{"compound": "a single Co adatom on bare MgO(100)", "method": "r2SCAN+rVV10", "remark": "this method missed its lab check on barriers", "hopping diffusion barrier E_hop along the lowest-barrier direction [eV]": 0.637}
{"compound": "a single Au adatom on monolayer WSe2", "method": "GGA-PBEsol", "remark": "the same calculation in r2SCAN+rVV10 missed its lab check on barriers", "hopping diffusion barrier E_hop along the lowest-barrier direction [eV]": 0.102}
{"compound": "single Mo adatom on a pseudomorphic Ag monolayer on Mo(110)", "method": "GGA-PBEsol", "remark": "not checked against measurements; the clean slab's structure differs between functionals; the added element's arrangement is assumed", "hopping diffusion barrier E_hop along the lowest-barrier direction [eV]": 0.266}
{"compound": "adsorbed Cu monomer on Ru(0001) stretched biaxially by 3%", "method": "RPBE", "remark": "not checked against measurements", "hopping diffusion barrier E_hop along the lowest-barrier direction [eV]": 0.119}
{"compound": "a single Pd adatom on graphene", "method": "r2SCAN+rVV10", "remark": "this method missed its lab check on barriers", "hopping diffusion barrier E_hop along the lowest-barrier direction [eV]": 0.036}
{"compound": "single W adatom on a pseudomorphic Mo monolayer on W(110)", "method": "RPBE", "remark": "not checked against measurements; the added element's arrangement is assumed", "hopping diffusion barrier E_hop along the lowest-barrier direction [eV]": 0.713}
{"compound": "a single Mo adatom on monolayer h-BN", "method": "HSE06//r2SCAN+rVV10", "remark": "the same calculation in r2SCAN+rVV10 missed its lab check on barriers", "hopping diffusion barrier E_hop along the lowest-barrier direction [eV]": 0.002}
{"compound": "isolated Ni adatom on H-passivated Si(111) with one H per top-layer Si atom", "method": "GGA-PBEsol", "remark": "the same calculation in r2SCAN+rVV10 missed its lab check on barriers; the adatom is metastable, as it's lower once it enters or rearranges the surface; it lies within the top layers, so is no ordinary adatom", "hopping diffusion barrier E_hop along the lowest-barrier direction [eV]": 0.081}
{"compound": "a single Mo adatom on Rh(111) under 3% of biaxial compression", "method": "r2SCAN+rVV10", "remark": "not checked against measurements; the slab's magnetism may be an artefact", "hopping diffusion barrier E_hop along the lowest-barrier direction [eV]": 0.352}
{"compound": "adsorbed Pt monomer on Cu(100) stretched biaxially by 1.5%", "method": "r2SCAN+rVV10", "remark": "not checked against measurements", "hopping diffusion barrier E_hop along the lowest-barrier direction [eV]": 1.069, "activation barrier for atomic exchange between the adatom and the surface layer [eV]": 0.642}
{"compound": "Co/1T-HfS2 monolayer (single adatom)", "method": "rev-vdW-DF2", "remark": "the same calculation in r2SCAN+rVV10 missed its lab check on barriers", "hopping diffusion barrier E_hop along the lowest-barrier direction [eV]": 1.029}
{"compound": "single Cu adatom on Co(0001) with Ni in a quarter of its top layer", "method": "RPBE", "remark": "not checked against measurements; the added element's arrangement is assumed", "hopping diffusion barrier E_hop along the lowest-barrier direction [eV]": 0.072}
{"compound": "H/Ni(111) (single adatom)", "method": "RPBE", "remark": "the same calculation in r2SCAN+rVV10 missed its lab check on barriers", "hopping diffusion barrier E_hop along the lowest-barrier direction [eV]": 0.138}
{"compound": "isolated Ir adatom on Ir(111) with in-surface Zn at a concentration of 1/4 ML", "method": "RPBE", "remark": "not checked against measurements; the added element's arrangement is assumed", "hopping diffusion barrier E_hop along the lowest-barrier direction [eV]": 0.770, "activation barrier for atomic exchange between the adatom and the surface layer [eV]": 1.147}
{"compound": "lone Au adatom on otherwise adsorbate-free α-Al2O3(0001)", "method": "rev-vdW-DF2", "remark": "the same calculation in r2SCAN+rVV10 missed its lab check on barriers", "hopping diffusion barrier E_hop along the lowest-barrier direction [eV]": 0.224}
{"compound": "single Mn adatom on clean TiN(100)", "method": "r2SCAN+rVV10", "remark": "this method missed its lab check on barriers", "hopping diffusion barrier E_hop along the lowest-barrier direction [eV]": 0.265}